Calculated properties

Ti2Ir2NiCuAl2 in P-4m2, No. 115; r2SCAN+rVV10; near-Fermi-level density of states (DOS, window half-width ≈ 0.4 eV): 0.664 states/eV per atom
YAlC in Cmcm, No. 63; DFT (PBEsol); near-Fermi-level density of states (DOS, window half-width ≈ 0.4 eV): 0.152 states/eV per atom
BaNiGe2 in P21/m, No. 11; hybrid DFT (HSE06); near-Fermi-level density of states (DOS, window half-width ≈ 0.4 eV): 0.446 states/eV per atom
Fe2CoPt3 in P4/mmm, Ni substituting for Co, 25% Ni; mTASK; near-Fermi-level density of states (DOS, window half-width ≈ 0.4 eV): 0.621 states/eV per atom; spin polarization around the Fermi energy: -64.17 %; cell spin magnetic moment: 39.02 μ_B; maximum site-projected spin moment: 3.479 μ_B